Formula & Symmetry & Case & Functional & Result \\
\hline
TiPt3Au2 & Cmmm, #65 & - & r2SCAN+rVV10 & electronic DOS in a window of about ±0.2 eV centered on the Fermi energy 0.450 states/eV per atom \\
Zr2CdN & Cmcm, #63 & keeping the Zr2ZnN lattice & GGA-PBEsol & θD^el 448.7 K \\